Calculated properties

Calculations on V2SiO4 (Pnma) with r²SCAN+U yield a bulk modulus K of 143 GPa.

Calculations on ScRu2Si2 (I4/mmm) with DFT-r2SCAN yield a bulk modulus K of 175 GPa.

With r²SCAN+U, we obtain for CuZnO2 (C2) a bulk modulus K of 132 GPa.

With DFT-r2SCAN, we obtain for Ba6IrSb (R3) a bulk modulus K of 9 GPa.